Computed values

Calculations on In₂SSn (space group Fdd2) with SevenNet-0 (machine-learned potential) yield a volume of 32.4 Å³ per atom.